First-principles data

r2SCAN+U run on ruthenium vanadium oxide RuVO5 [C2/c] finished: computed band gap = 0.5 eV
HSE06 hybrid DFT run on AlCaAsS [P3m1] finished: computed band gap = 2.5 eV
r2SCAN meta-GGA run on tungsten molybdenum fluoride WMoF6 [Fm-3m] finished: energy of formation = -2.4 eV per atom
r2SCAN meta-GGA run on Be2CaAsP [P3m1] finished: energy of formation = -0.8 eV per atom
r2SCAN meta-GGA run on ScC8N [Pmma] finished: energy of formation = -0.2 eV per atom
r2SCAN+U run on NiO2H [P21/c] finished: density = 5.15 g/cm³, energy above competing phases = 28 meV/atom, states at Fermi level = 0.11 per eV per atom [experimental value: NiO2H (β): density = 4.62 g/cm³ (powder, X-ray diffraction)]
r2SCAN meta-GGA run on Mn3Ni4Al [R-3m] finished: energy of formation = -0.4 eV per atom
r2SCAN meta-GGA run on Sn3Ge2O10 [P42/mnm] finished: net moment = 0.0 μB per atom